Computed values

At the r2SCAN+rVV10 level, KAgSe [P4/nmm] shows a density of 4.93 g/cm³ and a cohesive energy of 3.06 eV/atom. In experiments on it, the density is 4.84 g/cm³ (PbFCl type, X-ray density, X-ray diffraction).

According to DFT-r2SCAN, TaCuAs2 [Pnma] (no spin) has a formation energy of -0.12 eV/atom.

According to r2SCAN+rVV10, BiScSnO6 [Pnc2] has a formation energy of -2.11 eV/atom.

At the DFT-r2SCAN level, a (10-11) slab of Re3CoSi4 [R3] (no spin) shows a surface energy of 2.33 J/m2.